Calculated properties

formula  symmetry  method  result
Ba3Hf4Ta4O21  P3c1  r2SCAN meta-GGA  bulk modulus K 134 GPa
Se3 Si1 Tl1  #148  r2SCAN+rVV10  bulk modulus K 31 GPa
Hf1 Nb5 Ta2  #160  r2SCAN with the coupling to phonons  γ (r2SCAN) 48.47 mJ/(mol K²)
ordered Rb0.75Li0.25F  #167  HSE06 hybrid DFT  theoretical E_gap 7.6 eV